Calculated properties

4H-silicon carbide, substitutional phosphorus on the silicon site paired with the carbon self-interstitial, 4H polytype, charge +1, spin 1, on the hexagonal site of Si, about Cs symmetry, nucleus: C with 4 Si at 1.85 to 1.89 Å, 2.73 Å from the atom with the most spin, mean of 2 alike | r²SCAN on HSE06 geometries (remark: in a test radical the isotropic part was over 25% off the all-electron value) | isotropic ¹³C hyperfine coupling constant: 16.5 MHz | dipolar ¹³C hyperfine coupling constant T (A∥ = a_iso + 2T): 2.03 MHz
diamond (carbon), arsenic–vacancy pair, charge 0, spin 1/2, about C2h symmetry, nucleus: C with 4 C at 1.52 to 1.55 Å, 2.44 Å from the atom with the most spin, mean of 4 alike | r²SCAN on HSE06 geometries (remark: in a test radical the isotropic part was over 25% off the all-electron value) | isotropic ¹³C hyperfine coupling constant: 8.09 MHz | dipolar ¹³C hyperfine coupling constant T (A∥ = a_iso + 2T): 2.27 MHz